DFT results

[r2SCAN+rVV10] cubic mercury zinc indium selenide (HgZnIn4Se8) [F-43m]: shear modulus = 20 GPa, Young's modulus = 55 GPa
[DFT (r2SCAN)] trigonal calcium gadolinium oxide (Ca2GdO3) [P-3m1]: largest atomic moment = 6.96 μB, magnetisation = 0.00 T, size of the spin polarisation at Fermi level = 0.00 %, lead of parallel spins over the best other order = -34 meV per magnetic atom
[DFT (r2SCAN)] NiCu2Ga5 [R-3m]: density = 7.51 g/cm³, energy above competing phases = 17 meV/atom, cohesive energy = 3.51 eV/atom, states at Fermi level = 0.22 per eV per atom
[DFT (r2SCAN)] orthorhombic cadmium beryllium selenide (CdBeSe2) [Pna2_1]: bulk modulus = 64 GPa
[DFT (r2SCAN)] cubic Ce3ON3 [I-43m]: volume = 18.7 Å³ per atom
[DFT (PBEsol)] tetragonal strontium scandium niobium telluride (Sr5Sc2Nb3Te5) [I4/mmm]: shear modulus = 22 GPa, Young's modulus = 57 GPa
[r2SCAN+rVV10] orthorhombic LaTeI [Pnma]: bulk modulus = 42 GPa
[DFT (r2SCAN)] LaSc2O4 [C2/m]: volume = 12.8 Å³ per atom